Computed values

Task: estimate the LDA result for the (11-20) surface of Mg2Cl3Br in P-6m2 (6.5 Å film) (remark: doubtful: it includes the strain energy of another functional's geometry).
Answer: E_surf 0.2 J/m^2